Simulation summary

When the (001) surface of scheelite-type RbTcO4 in I41/a (13.1 Å film) is calculated with LDA, the electron affinity is 4.25 eV. When a (001)-oriented surface of fcc Ni (slab thickness = 15.6 Å) is calculated with PBEsol, the mean distance to the nearest neighbour is 2.430 Å, the distance between the film's outermost nuclei is 13.77 Å and the shortest distance between two atoms is 2.406 Å. When tetragonal Ba<sub>2</sub>Sr<sub>2</sub>Zr<sub>2</sub>SnPbO<sub>12</sub> in P-4m2 is calculated with MACE-MPA-0 (machine-learned potential), the volume is 15.2 Å³ per atom. When a (110)-oriented surface of zinc-blende MgTe (slab thickness = 6.9 Å) is calculated with LDA (remark: doubtful: it includes the strain energy of another functional's geometry), the surface energy is 0.44 J/m².